Calculated properties

*CH3CH2I → *CH3CHI + *H on Ru(0001) predosed with iodine to 4.9 atoms nm⁻² (surface cell area 1.02 nm²) was studied in optB88-vdW//rev-vdW-DF2 (remark: the same calculation in rev-vdW-DF2 missed its lab check on clean surfaces' barriers; the clean surface's value is doubtful), where its TS energy shift, covered minus clean surface, gas-referenced equals 1.55 eV.
the reaction Rh(CH2CHCH2)(CO)2* → Rh(CH2CHCH2)(CO)* + CO* on Si-terminated MnP-type RhSi(011) (axes b < a < c) precovered with 7.6 Cl per nm² (surface cell area 1.58 nm²) was studied in optB88-vdW//rev-vdW-DF2 (remark: the same calculation in rev-vdW-DF2 missed its lab check on clean surfaces' barriers; the layer rearranges into a higher form than its reference, and a lower one may exist; the clean surface's value is doubtful), where its TS energy shift, covered minus clean surface, gas-referenced equals 1.37 eV.